Task: estimate the harmonic transition-state theory on rev-vdW-DF2 result for *SiHF → *SiH + *F over Ru(0001) (remark: this method missed its lab check on barriers; the barrier may be far too high, as the path may not begin at the reactant's lowest pose).
Answer: log₁₀(k_−1/s⁻¹), reverse step, per site with θ = 1 for each reacting adsorbate, T = 300 °C 9.5

Task: estimate the harmonic transition-state theory on rev-vdW-DF2 result for AlH(CH3)2Br* + TiBr3* -> Ti(CH3)Br3* + AlH(CH3)Br* on γ-TiAl(110) with Al termination (remark: this method missed its lab check on barriers; the path may rise further; the barrier may be far too high, as the path may not begin at the reactant's lowest pose; only an estimate, as no saddle converged).
Answer: log₁₀(k_−1/s⁻¹), reverse step, per site with θ = 1 for each reacting adsorbate, T = 300 °C 6.1

Q: What does harmonic transition-state theory on RPBE//rev-vdW-DF2 give for the surface reaction cyclo[C(CH2CH3)(SiCl)CHCHCHCH](ads) → EtCp(ads) + SiCl(ads) on NiSi(111) with mixed Ni/Si termination?
A: The log₁₀(k_−1/s⁻¹), reverse step, per site with θ = 1 for each reacting adsorbate, T = 300 °C is 0.7.

Q: What does harmonic transition-state theory on RPBE//rev-vdW-DF2 give for Mo(NH)I2(ad) → MoNI2(ad) + H(ad) on β-Mo2N(001) (Mo/N-terminated)?
A: The log₁₀(k_−1/s⁻¹), reverse step, per site with θ = 1 for each reacting adsorbate, T = 300 °C is 1.2.

Task: estimate the harmonic transition-state theory on rev-vdW-DF2 result for amidinate ligand transfer to the Cu(111) surface (AlH2(Me-amd)* → AlH2* + Me-amd*) (Me-amd: N,N'-dimethylacetamidinate) (remark: this method missed its lab check on barriers; DFT didn't follow the whole path; a reactant or product has no intact minimum).
Answer: log₁₀(k_−1/s⁻¹), reverse step, per site with θ = 1 for each reacting adsorbate, T = 300 °C 11.7

Q: What does harmonic transition-state theory on rev-vdW-DF2 give for the surface reaction SiC(CH3)(NCH3)2(ads) → Me-amd(ads) + Si(ads) on Ir(111) (Me-amd: N,N'-dimethylacetamidinate) (remark: this method missed its lab check on barriers; no saddle was found on the path)?
A: The log₁₀(k_−1/s⁻¹), reverse step, per site with θ = 1 for each reacting adsorbate, T = 300 °C is -11.9.

Task: estimate the harmonic transition-state theory on r²SCAN+rVV10//rev-vdW-DF2 result for the surface reaction AlH(CH3)_ads → AlH_ads + CH3_ads at the Al/Rh-terminated (110) surface of RhAl (remark: the same calculation in rev-vdW-DF2 missed its lab check on barriers; the barrier may be far too high, as the path may not begin at the reactant's lowest pose).
Answer: log₁₀(k_−1/s⁻¹), reverse step, per site with θ = 1 for each reacting adsorbate, T = 300 °C 7.9

Q: What does harmonic transition-state theory on r²SCAN+rVV10//rev-vdW-DF2 give for the reaction AlHF* → AlF* + H* on Mo(110) (remark: the same calculation in rev-vdW-DF2 missed its lab check on barriers)?
A: The log₁₀(k_−1/s⁻¹), reverse step, per site with θ = 1 for each reacting adsorbate, T = 300 °C is 9.9.

Task: estimate the harmonic transition-state theory on RPBE//rev-vdW-DF2 result for SiF2I* decomposition to SiF2* + I* on the Si termination of C49-TiSi2(021) in the a < c < b cell setting (remark: the surface itself rearranges; an earlier saddle may be higher).
Answer: log₁₀(k_−1/s⁻¹), reverse step, per site with θ = 1 for each reacting adsorbate, T = 300 °C 4.0

Task: estimate the harmonic transition-state theory on RPBE//rev-vdW-DF2 result for CH3O* → CH3* + O* on the Si-terminated NbSi2(10-12) surface (remark: the surface itself rearranges; a structure isn't fully relaxed).
Answer: log₁₀(k_−1/s⁻¹), reverse step, per site with θ = 1 for each reacting adsorbate, T = 300 °C -8.2

Task: estimate the harmonic transition-state theory on rev-vdW-DF2 result for AlH(CH3)2I* → Al(CH3)2I* + H* on the Al-terminated Al3Ti(110) surface (remark: this method missed its lab check on barriers; an adsorbate has partly split).
Answer: log₁₀(k_−1/s⁻¹), reverse step, per site with θ = 1 for each reacting adsorbate, T = 300 °C 12.4

Task: estimate the harmonic transition-state theory on optB88-vdW//rev-vdW-DF2 result for the reaction Rh(EtCp)(chd)* + O* → Rh(cyclo[CH2CHCHCHCHCH])(EtCp)* + OH* on Rh(211) (chd: 1,3-cyclohexadiene) (remark: the same calculation in rev-vdW-DF2 missed its lab check on barriers; a bond is so stretched that an adsorbate may be little more than its pieces; the barrier may be too low, as DFT didn't follow the whole path; a much lower path may exist).
Answer: log₁₀(k_−1/s⁻¹), reverse step, per site with θ = 1 for each reacting adsorbate, T = 300 °C -16.0

Q: What does harmonic transition-state theory on optB88-vdW//rev-vdW-DF2 give for SiHCH3* → SiCH3* + H* on the Si-terminated TaSi2(10-12) surface (remark: the same calculation in rev-vdW-DF2 missed its lab check on barriers)?
A: The log₁₀(k_−1/s⁻¹), reverse step, per site with θ = 1 for each reacting adsorbate, T = 300 °C is 10.9.

Q: What does harmonic transition-state theory on rev-vdW-DF2 give for the reaction Al(CH3)2* + RuF5* → Al(CH3)2F* + RuF4* on Al-terminated RuAl(100) (remark: this method missed its lab check on barriers)?
A: The log₁₀(k_−1/s⁻¹), reverse step, per site with θ = 1 for each reacting adsorbate, T = 300 °C is -12.0.

Q: What does harmonic transition-state theory on optB88-vdW//rev-vdW-DF2 give for the elementary step Al(C2H5)3I(ads) + Cu(ads) → Al(C2H5)2I(ads) + Cu(C2H5)(ads) on θ-CuAl2(001) with Al termination (remark: the same calculation in rev-vdW-DF2 missed its lab check on barriers; the saddle is only one stage's, and another may be higher; DFT didn't follow the whole path; further bonds break past the saddle)?
A: The log₁₀(k_−1/s⁻¹), reverse step, per site with θ = 1 for each reacting adsorbate, T = 300 °C is 3.0.

Q: What does harmonic transition-state theory on rev-vdW-DF2 give for H atom transfer from adsorbed CHNH to the Si-terminated (112) surface of tetragonal WSi2, leaving HCN* (remark: this method missed its lab check on barriers; the surface itself rearranges)?
A: The log₁₀(k_−1/s⁻¹), reverse step, per site with θ = 1 for each reacting adsorbate, T = 300 °C is 2.0.

Q: What does harmonic transition-state theory on r²SCAN+rVV10//rev-vdW-DF2 give for the dissociation of adsorbed Ta(CH3)2(NH)Cl2 to adsorbed Ta(CH3)(NH)Cl2 and CH3 on N-terminated ε-TaN(10-11) (remark: the same calculation in rev-vdW-DF2 missed its lab check on barriers; a reactant or product has no intact minimum)?
A: The log₁₀(k_−1/s⁻¹), reverse step, per site with θ = 1 for each reacting adsorbate, T = 300 °C is -4.7.

Q: What does harmonic transition-state theory on optB88-vdW//rev-vdW-DF2 give for the reaction Al(C2H5)3F* + IrF5* → Al(C2H5)2F* + Ir(C2H5)F5* on Al/Ir-terminated IrAl(110) (remark: the same calculation in rev-vdW-DF2 missed its lab check on barriers; a lower path, on which other bonds change too, may exist; only an estimate, as no saddle converged; further bonds break past the saddle)?
A: The log₁₀(k_−1/s⁻¹), reverse step, per site with θ = 1 for each reacting adsorbate, T = 300 °C is -3.5.

Task: estimate the harmonic transition-state theory on RPBE//rev-vdW-DF2 result for F atom transfer from adsorbed SiF3I to the Si-terminated (112) surface of tetragonal MoSi2, leaving SiF2I* (remark: only an estimate, as no saddle converged).
Answer: log₁₀(k_−1/s⁻¹), reverse step, per site with θ = 1 for each reacting adsorbate, T = 300 °C -5.3 and log10 γ at 300 °C, γ = reaction probability per gas-surface collision -14.2

Q: What does harmonic transition-state theory on optB88-vdW//rev-vdW-DF2 give for Si3H8* → SiH3SiH2* + SiH3* over the Si-terminated (011) facet of RhSi (MnP-type structure, b < a < c) (remark: the same calculation in rev-vdW-DF2 missed its lab check on barriers; an adsorbate has partly split; it probably has a faster way to split; only an estimate, as no saddle converged)?
A: The log₁₀(k_−1/s⁻¹), reverse step, per site with θ = 1 for each reacting adsorbate, T = 300 °C is -6.9.

Q: What does harmonic transition-state theory on optB88-vdW//rev-vdW-DF2 give for scission of HCHO* into CH2* and O* on the (011) face of PtSi terminated by Si (axes b < a < c) (remark: the same calculation in rev-vdW-DF2 missed its lab check on barriers; the surface itself rearranges)?
A: The log₁₀(k_−1/s⁻¹), reverse step, per site with θ = 1 for each reacting adsorbate, T = 300 °C is 5.8.

Q: What does harmonic transition-state theory on optB88-vdW//rev-vdW-DF2 give for *CH2CH2I → *C2H4 + *I over Co(0001) (remark: the same calculation in rev-vdW-DF2 missed its lab check on barriers; no saddle, as the path falls straight to the products; a reactant or product has no intact minimum)?
A: The log₁₀(k_−1/s⁻¹), reverse step, per site with θ = 1 for each reacting adsorbate, T = 300 °C is -4.4.